Compound & Space group & Theory & ⟨ε$_2$^inter⟩ (800–2500 nm) \\
\hline
Hf4Pd15In & P4/mmm & r²SCAN & 16 \\